Computed values

formula & space group & case & functional & work function φ [eV] \\
\hline
Y$_3$PSb$_2$(100) surface & I4/mmm, tetragonal & film thickness 6.3 Å & WC & 3.62 \\